We ran r2SCAN meta-GGA on Ba3Cu4Ga2 (C2/m) and found that its Drude plasma frequency is 2.87 eV, its rms Fermi velocity ⟨v_F²⟩^(1/2) is 3.57 ×10⁵ m/s, its bulk resistivity × electron mean free path is 24.6 ×10⁻¹⁶ Ω m², its minimum plasma energy ħω_p is 1.60 eV, its largest principal plasma frequency is 4.20 eV and its ρλ product along the best axis is 14.0 ×10⁻¹⁶ Ω m².
When Sc$_4$MgRu$_2$Ga (No. 166) is calculated with r2SCAN meta-GGA, the Drude plasma frequency is 2.92 eV, the rms Fermi velocity ⟨v_F²⟩^(1/2) is 3.60 ×10⁵ m/s, the bulk resistivity × electron mean free path is 22.4 ×10⁻¹⁶ Ω m², the minimum plasma energy ħω_p is 2.73 eV, the largest principal plasma frequency is 3.01 eV and the ρλ product along the best axis is 21.2 ×10⁻¹⁶ Ω m².
We ran r2SCAN meta-GGA on Ca$_3$LaAu$_4$ (No. 229) and found that its Drude plasma frequency is 5.35 eV, its rms Fermi velocity ⟨v_F²⟩^(1/2) is 6.28 ×10⁵ m/s and its bulk resistivity × electron mean free path is 11.4 ×10⁻¹⁶ Ω m².
We ran r2SCAN meta-GGA on Zr$_2$Au$_4$Al$_3$ (No. 64) and found that its Drude plasma frequency is 2.89 eV, its rms Fermi velocity ⟨v_F²⟩^(1/2) is 3.37 ×10⁵ m/s, its bulk resistivity × electron mean free path is 21.6 ×10⁻¹⁶ Ω m², its minimum plasma energy ħω_p is 1.96 eV, its largest principal plasma frequency is 3.44 eV and its ρλ product along the best axis is 16.9 ×10⁻¹⁶ Ω m².
We ran r2SCAN meta-GGA on PuAuAs2 (P4/nmm) and found that its Drude plasma frequency is 3.51 eV, its rms Fermi velocity ⟨v_F²⟩^(1/2) is 6.50 ×10⁵ m/s, its bulk resistivity × electron mean free path is 34.9 ×10⁻¹⁶ Ω m², its minimum plasma energy ħω_p is 0.25 eV, its largest principal plasma frequency is 4.29 eV and its ρλ product along the best axis is 23.3 ×10⁻¹⁶ Ω m².
We ran r2SCAN meta-GGA on Ca$_6$Ge$_2$ON (No. 225) and found that its Drude plasma frequency is 2.76 eV, its rms Fermi velocity ⟨v_F²⟩^(1/2) is 3.57 ×10⁵ m/s and its bulk resistivity × electron mean free path is 26.6 ×10⁻¹⁶ Ω m².
When La2RuAl (Cm) is calculated with r2SCAN meta-GGA, the Drude plasma frequency is 2.17 eV, the rms Fermi velocity ⟨v_F²⟩^(1/2) is 2.55 ×10⁵ m/s, the bulk resistivity × electron mean free path is 29.0 ×10⁻¹⁶ Ω m², the minimum plasma energy ħω_p is 1.80 eV, the largest principal plasma frequency is 2.37 eV and the ρλ product along the best axis is 23.8 ×10⁻¹⁶ Ω m².
When La2Mn3Cu9As7 (P-6) is calculated with r2SCAN meta-GGA, the Drude plasma frequency is 1.02 eV, the rms Fermi velocity ⟨v_F²⟩^(1/2) is 3.17 ×10⁵ m/s, the bulk resistivity × electron mean free path is 158 ×10⁻¹⁶ Ω m², the minimum plasma energy ħω_p is 0.75 eV, the largest principal plasma frequency is 1.41 eV and the ρλ product along the best axis is 83.9 ×10⁻¹⁶ Ω m².